Computed values

Crystal & Case & Functional & Remark & Isotropic La-139 hyperfine coupling constant of the atom with the largest spin density, charge state 0 [MHz] \\
\hline
V_O–H complex near the a-La$_{2}$O$_{3}$/a-SiO$_{2}$ interface & 2.4 Å into the amorphous La2O3 from interface 1 & DFT-HSE06 & one site in one model; this method missed its lab check & 136.5 \\